DFT-PBEsol predicts that Li4PCl [R-3m] (-1.5% biaxial strain in the (0001) plane) (remark: doubtful) has a static dielectric constant of 20.